Computed values

We ran PBEsol ΔSCF on r²SCAN+rVV10 geometries on a surface Hf atom (bonded to 6 O, and to N of the adsorbate; 1.0 Å below the adsorbate-free surface's top heavy atom) beside reacted ZrCp(NMe2)3 (turned into C11H24N3Zr (with H from the slab, on Hf and O)) on hydroxylated monoclinic HfO₂(001) surface (7.6 bridging OH/nm²) (coverage 0.95 per nm²) (remark: its lab check passed, but had no case like this; its calibration, in a metal, may not carry over; other products may be lower; less sure for a transition metal in a compound) and found that its core-level Hf 4f7/2 binding energy (from the vacuum level of the adsorbate-free surface, calibrated to one measured line) is 21.12 eV.

We ran r²SCAN+rVV10 on the reaction Al-O-H* + Zr(NMe2)4 → Al-O-Zr(NMe2)3* + HNMe2 (next cycle's ligand exchange; following O-H* + AlMe3 → O-AlMe2* + CH4 and then O-AlMe2* + H2O → O-AlMe(OH)* + CH4 and then O-AlMe(OH)* + H2O → O-Al(OH)2* + CH4; the grafted Al is bonded to one O and one OH of the surface) on SiO₂(101) (α-cristobalite, 4.9 single silanols/nm²) (1.63 nm² cell) (remark: other bonds change too; the starting surface has a lower form; charges from the smooth valence density) and found that its Bader charge of the reacting O atom at the transition state is -1.46 e, its Bader charge of the reacting H atom at the transition state is 0.62 e, its Bader charge of the reacting Zr atom at the transition state is 2.38 e and its Bader charge of the reacting N atom at the transition state is -1.29 e.